Computed values

| Formula | Symmetry | Theory | Computed band gap [eV] |
|---|---|---|---|
| ScY4As5 | I4/m, #87 | DFT-r2SCAN | 0.00 |
| PaRhKS3 | Cmcm, #63 | DFT-r2SCAN | 0.00 |
| PuLiCsCl4 | P2_1/m, #11 | DFT-HSE06 | 1.30 |
| MoMgCsF6 | Imma, #74 | DFT-HSE06 | 3.93 |
| UGeO4 | I4_1/amd, #141 | DFT-HSE06 | 3.07 |
| PdAsS | Pmn2_1, #31 | DFT-HSE06 | 0.00 |
| AmCrTeO6 | P-31c, #163 | DFT-HSE06 | 3.27 |
| RhBiTeO6 | P-31c, #163 | DFT-HSE06 | 2.59 |
| WVCe2N6 | P2_1/c, #14 | DFT-HSE06 | 0.00 |
| Ni4La2SbAs3 | P-4m2, #115 | DFT-HSE06 | 0.00 |
| RbKTl2Te2 | P-3m1 | DFT-HSE06 | 1.67 |
| InCa3Cs4Cl12 | Im-3m, #229 | DFT-HSE06 | 1.02 |